Formula  Case  Functional  Remark  Result
fluorinated wurtzite ZnO (10-10) surface with an F coverage of 11.9 nm⁻²  ligand transfer F* + TaCl5 → Cl* + TaFCl4, which hands Cl to a top Zn atom (originally bonded to 4 F and 1 O), 1.34 nm² cell  ωB97M-V//r2SCAN+rVV10  not checked against measurements; the surface is metastable, as it has a lower form  ΔE of the deepest bound state found vs. the separated reactants -2.62 eV; ΔE_reaction, most strongly bound state found to noninteracting products 1.78 eV
SnF4(001) surface  ligand transfer F* + Hhfac → hfac* + HF, which hands hfac to a top Sn atom (originally bonded to 6 F), 1.65 nm² cell  rev-vdW-DF2//r2SCAN+rVV10  not checked against measurements  ΔE of the deepest bound state found vs. the separated reactants -0.77 eV; ΔE_reaction, most strongly bound state found to noninteracting products 0.91 eV
a-Al2O3 surface, F surface density 7.2 nm⁻²  ligand transfer F* + B(CH3)3 → CH3* + BF(CH3)2, which hands CH3 to a top Al atom (originally bonded to 2 O and 2 F), 1.11 nm² cell  r2SCAN+rVV10  not checked against measurements; one patch of a glass that a learned potential made; the surface is metastable, as it has a lower form  ΔE of the deepest bound state found vs. the separated reactants -0.63 eV; ΔE_reaction, most strongly bound state found to noninteracting products 0.90 eV
α-AlF3(01-12) at its sixfold site  ligand transfer F* + Hhfac → hfac* + HF, which hands hfac to a top Al atom (originally bonded to 6 F), 1.92 nm² cell  RPBE//r2SCAN+rVV10  not checked against measurements  ΔE of the deepest bound state found vs. the separated reactants -0.76 eV; ΔE_reaction, most strongly bound state found to noninteracting products 0.92 eV
CaF2(111) surface  ligand transfer F* + TiCl4 → Cl* + TiFCl3, which hands Cl to a top Ca atom (originally bonded to 7 F), 1.52 nm² cell  ωB97M-V//r2SCAN+rVV10  not checked against measurements  ΔE of the deepest bound state found vs. the separated reactants -1.63 eV; ΔE_reaction, most strongly bound state found to noninteracting products 1.19 eV
HfF4(100) surface  ligand transfer F* + Al(CH3)3 → CH3* + AlF(CH3)2, which hands CH3 to a top Hf atom (originally bonded to 6 F; already with 1 CH3 in place of as many F), 1.52 nm² cell  r2SCAN+rVV10  not checked against measurements  ΔE of the deepest bound state found vs. the separated reactants -1.57 eV